[HSE06+D3(BJ)] monoclinic Bi₄Sb₂SeTe₈ (#8), isolated sheet, 2-layer stack (remark: doubtful): E_vac − E_VBM = 5.44 eV